With DFT-PBEsol, we obtain for fcc Cu Σ5 (001) twist grain boundary containing Co (areal solute density 1/0.64 nm⁻²) (remark: the same calculation in r2SCAN missed its lab check) a lowest segregation energy, referenced to a substitutional site in bulk Cu (negative values favour segregation) of 0.17 eV. With DFT-r2SCAN, we obtain for Ta segregant at the N-terminated Cu(111)/TiN(111) coincidence interface (on the most loosely packed Cu site, 0.66 nm²/solute, 4:3 matched surface cells, rotated 30°, TiN strained by -2.4%/-2.4%) (remark: not checked against measurements; an idealized interface, with no sites tried inside the TiN; the two sides sheared, so it depends on the coverage) a solute segregation energy, referenced to a substitutional site in bulk Cu (negative values favour segregation) of -0.01 eV. With r2SCAN+rVV10, we obtain for Ag at the coherent interface of Cu(111) with two sheets of h-BN (substituting on the most open Cu site, one solute atom per 0.66 nm², matched at 1:1 surface cells, rotated by 0°, BN strained by 0.7% and 0.7%) (remark: not checked against measurements; an idealized interface, with no sites tried inside the BN) a solute segregation energy, referenced to a substitutional site in bulk Cu (negative values favour segregation) of -0.52 eV. Calculations on interfacial Co in the Cu(111)/Si3N4(0001) coincidence interface (beta polymorph of Si3N4) (interfacial solute density of one atom per 0.50 nm², 9:1 surface cells in coincidence at 0°, Si3N4 side strained by -0.3% and -0.3%) with DFT-PBEsol (remark: not checked against measurements; an idealized interface, with no sites tried inside the Si3N4) yield a lowest segregation energy, referenced to a substitutional site in bulk Cu (negative values favour segregation) of -0.44 eV. With DFT-r2SCAN, we obtain for Ag at the coincidence boundary between Cu (111) and 3C-SiC (-1-1-1) terminated by C (on the most loosely packed Cu site, 0.72 nm²/solute, 13:9 matched surface cells, rotated 13.9°, SiC strained by -1.4%/-1.4%) (remark: not checked against measurements; an idealized interface, with no sites tried inside the SiC) a solute segregation energy, referenced to a substitutional site in bulk Cu (negative values favour segregation) of -0.01 eV. Calculations on chlorine segregated at the Cu(111)∥Ru(0001) coincidence interface (solute replaces Cu, solute–interface distance 1.1 Å, concentration 1 atom per 0.72 nm², surface meshes matched 13:12, azimuthal rotation 16.1°, epitaxial strains in Ru of -2.7% and -2.7%) with DFT-r2SCAN (remark: not checked against measurements; an idealized interface, with no sites tried inside the Ru) yield a solute segregation energy, referenced to a substitutional site in bulk Cu (negative values favour segregation) of -0.28 eV. With DFT-r2SCAN, we obtain for Cl at the coincidence interface of Cu(111) with Ti(0001) (one solute atom per 0.66 nm², matched at 4:3 surface cells, rotated by 30°, Ti strained by -0.6% and -0.6%) (remark: not checked against measurements; an idealized interface, with no sites tried inside the Ti; a lower, rearranged form isn't counted) a lowest segregation energy, referenced to a substitutional site in bulk Cu (negative values favour segregation) of -1.34 eV. Calculations on Sn at the coincidence interface of Cu(111) with O-terminated α-Al2O3(0001) (one solute atom per 0.72 nm², matched at 13:4 surface cells, rotated by 13.9°, Al2O3 strained by -4.2% and -4.2%) with DFT-PBEsol (remark: not checked against measurements; an idealized interface, with no sites tried inside the Al2O3) yield a lowest segregation energy, referenced to a substitutional site in bulk Cu (negative values favour segregation) of -1.56 eV. With RPBE, we obtain for the Cu(111)/bcc Ta(110) CSL heterointerface containing Pt (0.78 nm² of interface per solute atom, supercell with 14:10 surface cells, rotation angle 10.2°, in-plane strains in Ta of 3.1% and -2.7%) (remark: not checked against measurements; an idealized interface, with no sites tried inside the Ta) a lowest segregation energy, referenced to a substitutional site in bulk Cu (negative values favour segregation) of -0.70 eV. Calculations on Co at the coincidence-site interface formed by Cu(111) and wurtzite-type AlN(000-1) with N termination (solute replacing Cu, d = 0.8 Å from the interface plane, solute density 1/0.72 nm⁻², coincidence cell 13:9, twist 13.9°, ε(AlN) = -2.2%, -2.2%) with DFT-r2SCAN (remark: not checked against measurements; an idealized interface, with no sites tried inside the AlN) yield a solute segregation energy, referenced to a substitutional site in bulk Cu (negative values favour segregation) of -0.27 eV. Calculations on aluminum at the coincidence interface joining the (111) face of copper to the tantalum-terminated (0001) face of trigonal Ta2N (interfacial solute density of one atom per 0.72 nm², 13:9 surface cells in coincidence at 13.9°, Ta2N side strained by -1.2% and -1.2%) with DFT-r2SCAN (remark: not checked against measurements; an idealized interface, with no sites tried inside the Ta2N) yield a lowest segregation energy, referenced to a substitutional site in bulk Cu (negative values favour segregation) of -0.11 eV. Calculations on Ni segregant at the N-terminated Cu(111)/WC-type TaN(0001) coincidence interface (interfacial solute density of one atom per 0.66 nm², 4:3 surface cells in coincidence at 30°, TaN side strained by -0.6% and -0.6%) with DFT-r2SCAN (remark: not checked against measurements; an idealized interface, with no sites tried inside the TaN) yield a lowest segregation energy, referenced to a substitutional site in bulk Cu (negative values favour segregation) of -0.15 eV. With RPBE, we obtain for Si at the Cu/SiO2 coincidence phase boundary, (111) plane of Cu against the O-terminated (0001) plane of α-quartz SiO2 (interfacial solute density of one atom per 0.66 nm², 4:1 surface cells in coincidence at 0°, SiO2 side strained by 2.8% and 2.8%) (remark: not checked against measurements; an idealized interface, with no sites tried inside the SiO2) a lowest segregation energy, referenced to a substitutional site in bulk Cu (negative values favour segregation) of -1.65 eV.